5-layer stack of MoS2 in AbA BcB CbC BcB AbA stacking, atomic planes listed from the bottom, A/B/C for anions and a/b/c for cations | DFT (LDA) (remark: not checked against measurements) | in-plane lattice constant held at the single-layer value: 3.120 Å | Δφ (electrostatic potential in vacuum, above minus below): 0.0 mV | 2D electric polarization along the upward surface normal: 0.000 pC/m
a 3-layer stack of BN in Ab Bc Ab stacking, sites lettered from the bottom, anions in capitals | rev-vdW-DF2 (remark: not checked against measurements) | in-plane lattice constant held at the single-layer value: 2.509 Å | interlayer E<sub>bind</sub> (per interface): 20.81 meV/Å² | Δφ (electrostatic potential in vacuum, above minus below): 0.0 mV | 2D electric polarization along the upward surface normal: 0.000 pC/m